Computed values

crystal	symmetry	case	theory	remark	result
chlorine substituting for oxygen in amorphous indium gallium zinc oxide (In:Ga:Zn = 1:2:1)	-	mean of the values at the individual sites	r2SCAN	a learned potential made the glass; not checked against measurements; some of its traps are shallow in r2SCAN, and may ionise in a larger cell	(1+/1-) level's depth below the conduction band minimum -0.84 eV
Sc adatom on a free-standing 1H-WS2 monolayer with a V_S2 column vacancy (top and bottom S of the same column missing)	-	-	RPBE on r2SCAN+rVV10 geometries	not checked against measurements	out-of-plane migration barrier through the layer from the landing site 5.43 eV
reaction Al(N(CH3)3)* → Al* + N(CH3)3* on Al-terminated γ-TiAl(110)	-	-	rev-vdW-DF2	-	Al-N bond length in the transition state (breaking bond) 3.06 Å; abs(ν_imag) at the TS, rigid slab 56 cm^-1; net atomic Bader charges summed over the adsorbate in the transition state -0.12 e; zero-point vibrational energy correction to the forward reaction barrier -0.06 eV
the aqueous half-reaction [Ru(OH)(H2O)5]²⁺ + H⁺ + e⁻ ⇌ [Ru(H2O)6]²⁺	-	-	PBE0-D3(BJ)/SMD//B3LYP-D4 with no outer waters	the same calculation in ωB97M-V/SMD missed its lab check; the method's mean absolute error on like measurements is 0.38 V	standard electrode potential vs SHE 0.47 V
the gas-phase dissociative ionization e⁻ + Hacac → CH3C(CH)OH⁺ (rearranged) + CH3CO + 2 e⁻	-	parent molecule: acetylacetone (enol)	B2GP-PLYP-D3(BJ)//ωB97X-D3(BJ)	this method's mean absolute error is over its lab check's limit	thermochemical threshold at 0 K 11.76 eV
HfCl2⁺ formation from gas-phase HfHCl2 (e⁻ + HfHCl2 → HfCl2⁺ + H + 2e⁻)	-	-	ωB97M-V//ωB97X-D3(BJ)	not checked against measurements	thermochemical threshold at 0 K 10.58 eV
aqueous cleavage of the Si-N bond of Si(NH2)-NH at a corner of the cage Si4(NH)6, whose other corners bear H (a cluster model of silicon nitride) by water	-	+3 explicit H2O, pure H2O, associative	r2SCAN-D4/SMD//B3LYP-D4	this method missed its lab check; ωB97M-V's Si-N barriers are far below those from measured etch rates	activation free energy at 25 °C (largest rise from the reactants or any earlier minimum) 68.4 kJ mol⁻¹; base-10 logarithm of the per-bond Eyring rate (s⁻¹) in neat water at 25 °C 0.8
amorphous SiO2 with 4.1 OH per 100 Å² of surface	-	reaction O-H* + Ru(acac)3 → O-Ru(acac)2* + Hacac (Ru(acac)3 = tris(acetylacetonato)ruthenium) at a full inhibitor layer of (dimethylamino)trimethylsilane (bound by SiMe3(NMe2) + H* → SiC3H9* + C2H7N; 2.8 per nm²), 1.45 nm² periodic slab model	HSE06-D3(BJ)//r2SCAN+rVV10	not checked against measurements; crowded by its periodic images; from a constrained structure, not a true saddle; one patch of a glass that a learned potential made; the slab has a lower form	barrier height measured from the adsorbed state 4.04 eV
Pt_4/α-Al2O3(0001) (clean surface)	-	most stable cluster geometry obtained, surface reaction not included	r2SCAN+rVV10	this method missed its lab check; the flat form isn't level	average adatom–adatom binding energy per atom of the cluster, isolated-adatom reference (positive = attractive) 1.68 eV; dissociation energy for loss of one atom as an isolated adatom 2.43 eV; excess energy per atom relative to the bulk metal 1.98 eV; E_b/n relative to isolated gas-phase atoms (positive = bound) 4.13 eV; E_frag (2 + 2 atoms, fragments adsorbed) 2.78 eV
Al at the (10-12)[1-210] symmetric tilt grain boundary in hcp Ru	-	substituting for Ru 1.3 Å from the boundary plane, one solute atom per 0.69 nm²	r2SCAN	this method missed its lab check	segregation energy from substitutional solution in bulk ruthenium (negative when the solute is bound) -0.25 eV
amorphous InGaZnO4 (cooled at 3 K/ps)	-	Ga atom (bonded to 4 O; 3.89 Å from the defect) at interstitial H (charge -1; as H on metal; nearest metals Zn at 1.5 Å, Ga at 2.5 Å, Ga at 2.7 Å, In at 2.9 Å and Ga at 3.0 Å)	r2SCAN	such values missed their lab check; a learned potential made the glass; usually not the lowest form at this charge; includes a lasting rearrangement of the glass	⁷¹Ga quadrupolar coupling constant C_Q -17.2 MHz; EFG asymmetry parameter η 0.66
gaseous ZnCp	-	name: (cyclopentadienyl)zinc	binary-encounter-Bethe (BEB) theory on Hartree-Fock orbitals with an ωB97M-V threshold	not checked against measurements	peak electron-impact TICS 13.7 Å²; electron impact energy at maximum σ_ion 73 eV
interstitial H in amorphous In-Ga-Zn oxide (In:Ga:Zn = 5:1:3)	-	168-atom sample no. 5	HSE06 (relaxed in HSE06) + transition-state theory with r2SCAN prefactors	a learned potential made the glass; the activation energy is too high, to judge by measurements	base-10 logarithm of the defect diffusivity in cm²/s at 100 °C in the +1 charge state -22.0; base-10 logarithm of the defect diffusivity in cm²/s at 200 °C in the +1 charge state -17.4; base-10 logarithm of the defect diffusivity in cm²/s at 300 °C in the +1 charge state -14.3; base-10 logarithm of the defect diffusivity in cm²/s at 400 °C in the +1 charge state -12.2
the reaction 4/3 IrAl(s) + IrCp(CO)2(g) → 2/3 Al2O3(s) + 7/3 Ir(s) + 23/4 C(s) + 5/4 CH4(g)	-	-	rev-vdW-DF2	this method missed its lab check, putting depositions too far uphill	electronic energy of reaction -8.05 eV; ΔG_rxn (200 °C, each gas at 1 bar) -7.51 eV; ΔG_rxn (300 °C, each gas at 1 bar) -7.39 eV; ΔG_rxn (400 °C, each gas at 1 bar) -7.27 eV
the gas-phase dissociation triazole → C2H2N3 (SMILES C1=NC=N[N]1) + H	-	parent molecule: 1,2,4-triazole	B2GP-PLYP-D3(BJ)//ωB97X-D3(BJ)	not checked against measurements	bond dissociation energy at 0 K 4.65 eV
F_O defect in a-In-Zn-O (In/Zn = 1/3)	-	substituting for O that had Zn neighbors at 1.95, 2.00 and 2.03 Å and one In at 2.05 Å, Fermi energy at the conduction band edge, with respect to ½F2 and ½O2	DD-PBE0	a learned potential made the glass; not checked against measurements; one site in one model	ΔE_f (charge +1) -0.49 eV
amorphous Ta2O5 with 4.7 OH per 100 Å² of surface	-	reaction O-H* + Hf(NMe2)4 → O-Hf(NMe2)3* + HNMe2 (Hf(NMe2)4 = tetrakis(dimethylamido)hafnium), 1.27 nm² periodic slab model	HSE06-D3(BJ)//r2SCAN+rVV10	not checked against measurements; one patch of a glass that a learned potential made; the slab has a lower form	energy of the adsorbed products relative to the separated reactants -2.75 eV; reaction energy from the separated reactants to the separated products -1.95 eV; E_des of the gaseous product 0.80 eV
AlH(CH3)2I(a) → Al(CH3)2I(a) + H(a) on the Al-terminated (110) face of Al3Ti	-	-	rev-vdW-DF2	-	Al-H bond length in the transition state (breaking bond) 2.17 Å; abs(ν_imag) at the TS, rigid slab 38 cm^-1; net atomic Bader charges summed over the adsorbate in the transition state -1.70 e; zero-point vibrational energy correction to the forward reaction barrier -0.04 eV
a regular O atom near the interface of amorphous SiO2 on amorphous InGaZnO4	-	4.2 Å into the amorphous InGaZnO4 from interface 1, total charge +1, reaction: O-H → H on another O, sought towards the channel's middle	HISS	one path at one site in one model; the reactants have a lower arrangement; not checked against measurements	forward barrier height 0.40 eV; energy of the final state relative to the initial state -0.05 eV
[MoO4]2- + HF = [MoO3F(OH)]2- (aqueous)	-	-	ωB97M-V/C-PCM//B3LYP-D4 with no outer waters	not checked against measurements, and ωB97M-V/SMD's mean absolute error on binding constants is 8.1 log units	log K value for the reaction at 25 °C 3.9
W	Im-3m	free-standing 0.67 nm thick (110) film, 3 atomic layers, with 7 Cl atoms/nm² adsorbed in an ordered layer on the top face	RPBE on rescaled r2SCAN geometries	not checked against measurements; the adsorbed atoms are so close that they probably repel and overlap	energy of adsorption per chlorine atom from 1/2 Cl2, negative when bound, neglecting zero-point vibrations -2.15 eV
clean Mo(110)	-	reaction [C4H10N]* + MoCl5 → Cl* + [C4H10N]MoCl4 at a full inhibitor layer of butylamine (bound by BuNH2 → C4H10N* + ½ H2; 5.9 per nm²), 1.54 nm² periodic slab model	rev-vdW-DF2//r2SCAN+rVV10	not checked against measurements; the top may be a constrained point on the way into the layer	energy of the transition state with respect to the separated reactants 1.26 eV
beta-carborundum	-	substitutional Ni on the Si site (Ni_Si), defect conc. 1E20/cm3, q = -1, 3 unpaired e⁻, excl. free-carrier scattering	r2SCAN + T-matrix and Boltzmann transport	this method missed its lab check on dopants that give free carriers; the defect's scattering is probably a little low; leaves out scattering by the defect's spin or reorientation; may not be converged in the phonon mesh	k_L (T = 200 K) 395 W/(m K); k_L (T = 400 K) 197 W/(m K); k_L (T = 600 K) 137 W/(m K)
substitutional Nb on the B site (Nb_B) in freestanding monolayer h-BN	-	-	rev-vdW-DF2	depends on the cell's size; not checked against measurements	E_f(q = 0) relative to bcc Nb and α-B 6.21 eV